Computed values

HSEsol gives the (11-20) surface of InCdTiCl6 [P312] (9.9 Å film) a magnetic moment of 0.11 μB/atom. HSE gives the (110) surface of Zr2CrZn [P4/mmm] (9.2 Å film) a magnetic moment of 0.54 μB/atom. GGA-PBEsol gives the (11-20) surface of F6 Ga1 Ni1 Tl1 [P312] (d_slab = 10.4 Å) a magnetic moment of 0.22 μB/atom. GGA-PBEsol predicts that the (100) surface of Co2 Cu1 Ni1 [I-4m2] (d_slab = 5.3 Å) has a magnetic moment of 1.04 μB/atom. GGA-PBEsol predicts that the (110) surface of Fe5 Ta1 Ti4 [P4/mmm] (d_slab = 4.2 Å) (remark: doubtful) has a magnetic moment of 0.21 μB/atom. PBEsol+SOC predicts that the (110) surface of Mn1 Ni2 Zn1 [Fm-3m] (d_slab = 4.0 Å) has a magnetic moment of 1.19 μB/atom. GGA-PBEsol gives the (101) surface of Fe5 Ga1 Ti4 [P4/mmm] (d_slab = 5.7 Å) a magnetic moment of 0.46 μB/atom. GGA-PBEsol gives the (0001) surface of rhombohedral europium oxyfluoride (d_slab = 6.4 Å) a magnetic moment of 2.00 μB/atom. HSE predicts that CoAs2O6 [P-31m] (remark: not the ground state) has a magnetic moment of 0.33 μB/atom. BEEF-vdW predicts that the (110) surface of Al1 Co2 Si1 [Fm-3m] (d_slab = 3.9 Å) has a magnetic moment of 0.00 μB/atom. GGA-PBEsol predicts that Co1 Fe1 Si1 [Pnma] has a magnetic moment of 0.60 μB/atom. HSE predicts that the (100) surface of Co2Ge (dicobalt germanide) [Pnma] (d_slab = 9.9 Å) has a magnetic moment of 1.04 μB/atom. GGA-PBEsol predicts that Co1 Fe3 Ni3 Pd1 [Pmm2] has a magnetic moment of 1.49 μB/atom. WC predicts that the (100) surface of Fe1 Pt2 Ti1 [I4/mmm] (d_slab = 5.8 Å) (remark: doubtful) has a magnetic moment of 0.54 μB/atom. r²SCAN+rVV10 gives the (110) surface of Cu4 Mn1 Sc5 [P4/mmm] (d_slab = 4.5 Å) (remark: doubtful) a magnetic moment of 0.28 μB/atom. HSE predicts that the (11-20) surface of Mg2 Ni1 O3 [P-3m1] (d_slab = 6.0 Å) has a magnetic moment of 0.33 μB/atom.